Computed values

Compound & Symmetry & Method & Reflection dip wavelength λ$_{dip}$ [nm] & Reflectivity at the dip wavelength [%] \\
\hline
TiPt3Cu2 & Cmmm & r²SCAN & 630 & 56 \\